Calculations on RaFe2F7 in P-1 with r²SCAN+U yield an energy separation to the next valence band of the same spin of 0.14 eV and an absolute VBM↑–VBM↓ separation of 1.76 eV. With r²SCAN, we obtain for SrCaCuO3 in C2/m an energy separation to the next valence band of the same spin of 0.03 eV. Calculations on Sr<sub>3</sub>Fe<sub>2</sub>O<sub>5</sub>Cl<sub>2</sub> in I4/mmm with r²SCAN+U yield an energy separation to the next valence band of the same spin of 0.00 eV. Calculations on NaNdFeWO<sub>6</sub> in P2<sub>1</sub> with r²SCAN+U yield an energy separation to the next valence band of the same spin of 0.00 eV.